DFT results

monoclinic VNiO4 in P2/c, in the FeVO4 lattice
functional: DFT (r2SCAN)
density of states within about 0.4 eV of the Fermi energy: 0.410 states/eV per atom
spin polarization P close to the Fermi level: 60.52 %
largest single-site spin moment (m_max): 1.097 μB

orthorhombic Cu3TeF8 in C222
functional: DFT (LDA)
density of states within about 0.4 eV of the Fermi energy: 0.551 states/eV per atom

monoclinic CrTiZr4N6 in C2/m
functional: DFT (r2SCAN)
density of states within about 0.4 eV of the Fermi energy: 0.291 states/eV per atom
spin polarization P close to the Fermi level: -12.26 %
largest single-site spin moment (m_max): 1.821 μB

tetragonal PbCoZrLi in P4222
functional: hybrid DFT (HSE06)
density of states within about 0.4 eV of the Fermi energy: 0.333 states/eV per atom
spin polarization P close to the Fermi level: 4.52 %
largest single-site spin moment (m_max): 1.815 μB

orthorhombic Cu6Co3TiZr2 in Cmmm
functional: MS-PBEl
density of states within about 0.4 eV of the Fermi energy: 0.387 states/eV per atom

orthorhombic IrTiO4 in Pmmm
functional: DFT (PBEsol)
density of states within about 0.4 eV of the Fermi energy: 0.313 states/eV per atom
G_VRH: 98.21 GPa
modulus of elasticity (Hill average): 262.2 GPa
highest zone-center phonon frequency of the computed cell: 761.4 cm⁻¹
relative energy vs. I41md ordering: -20.51 meV per atom
Poisson's ratio (Hill): 0.335

SnCo2SeS2 in C2/m
functional: DFT (PBEsol)
density of states within about 0.4 eV of the Fermi energy: 0.588 states/eV per atom
G_VRH: 44.09 GPa
modulus of elasticity (Hill average): 112.9 GPa
Poisson's ratio (Hill): 0.280
vL (polycrystal): 4.728 km/s
polycrystalline transverse sound velocity: 2.612 km/s

tetragonal TiW3Zr2C6 in P4mm, +2% (100) biaxial strain, out-of-plane dimension fixed
functional: DFT (r2SCAN)
density of states within about 0.4 eV of the Fermi energy: 0.372 states/eV per atom
E(ε) − E(0): 18.10 meV per atom
half-trace of the in-plane stress tensor (compression negative): 12.76 GPa

rhombohedral Sn4Si3 in R3m
functional: rev-vdW-DF2
density of states within about 0.4 eV of the Fermi energy: 0.122 states/eV per atom

orthorhombic In3Ag3Y3SrBa2 in Imm2
functional: DFT (LDA)
density of states within about 0.4 eV of the Fermi energy: 0.751 states/eV per atom

Ti3GaN2 in P63/mmc
functional: BLYP
density of states within about 0.4 eV of the Fermi energy: 0.505 states/eV per atom

Ti2TaNbCu2Al10 in I4/mmm
functional: hybrid DFT (HSE06)
density of states within about 0.4 eV of the Fermi energy: 0.465 states/eV per atom
G_VRH: 75.12 GPa
modulus of elasticity (Hill average): 186.6 GPa
elastic constant C11: 299.4 GPa
elastic constant C12: 27.19 GPa
elastic constant C13: 54.64 GPa

trigonal ordered Sn1.5Si2.5GeC3 in P3m1, +1.6% (0001) biaxial strain
functional: TM
density of states within about 0.4 eV of the Fermi energy: 0.122 states/eV per atom

trigonal Ti2Si2MoC5 in P3m1, P3m1 site ordering, fraction of unlike pairs = 0%
functional: DFT (r2SCAN)
density of states within about 0.4 eV of the Fermi energy: 0.374 states/eV per atom
relative energy taking the P3m1 atomic ordering with 25% unlike-species pairs as zero: 34.29 meV per atom

rhombohedral Ga2Co4MnV in R-3m
functional: DFT (PBEsol)
density of states within about 0.4 eV of the Fermi energy: 0.693 states/eV per atom
spin polarization P close to the Fermi level: 33.43 %
largest single-site spin moment (m_max): 2.837 μB

tetragonal Fe2Sr3O4Br2 in I4/mmm
functional: r2SCAN+rVV10
density of states within about 0.4 eV of the Fermi energy: 0.229 states/eV per atom
spin polarization P close to the Fermi level: -68.84 %
largest single-site spin moment (m_max): 3.474 μB

orthorhombic Cu3SbS4 in Amm2, ordered Ima2 structure
functional: hybrid DFT (HSE06)
remark: doubtful: a label or description may not fit the structure that was computed
density of states within about 0.4 eV of the Fermi energy: 0.326 states/eV per atom

orthorhombic Cu4CdCaO6 in Pmm2, +0.5% (001) biaxial strain
functional: revTPSS
density of states within about 0.4 eV of the Fermi energy: 0.294 states/eV per atom

hexagonal SnSc3N2 in P63/mmc
functional: DFT (r2SCAN)
density of states within about 0.4 eV of the Fermi energy: 0.242 states/eV per atom
G_VRH: 99.90 GPa
modulus of elasticity (Hill average): 241.5 GPa
elastic constant C11: 285.2 GPa
elastic constant C12: 75.20 GPa
elastic constant C13: 63.06 GPa

triclinic In4Al8Fe9 in P1, +0.75% (100) biaxial strain
functional: hybrid DFT (HSE06)
density of states within about 0.4 eV of the Fermi energy: 0.224 states/eV per atom
spin polarization P close to the Fermi level: -16.08 %
largest single-site spin moment (m_max): 2.796 μB

orthorhombic CoFeO4 in Imm2, in the FeIrO4 lattice
functional: DFT (PBEsol)
density of states within about 0.4 eV of the Fermi energy: 0.679 states/eV per atom
spin polarization P close to the Fermi level: -12.87 %
largest single-site spin moment (m_max): 1.686 μB

monoclinic Bi2Cu4AgNi5 in Cm
functional: optB88-vdW
density of states within about 0.4 eV of the Fermi energy: 0.597 states/eV per atom

orthorhombic Al6CoRh5 in Cmmm
functional: optB86b-vdW
density of states within about 0.4 eV of the Fermi energy: 0.356 states/eV per atom

tetragonal ordered Pd5AuSe0.5S0.5 in I4/mmm
functional: mTASK
density of states within about 0.4 eV of the Fermi energy: 0.567 states/eV per atom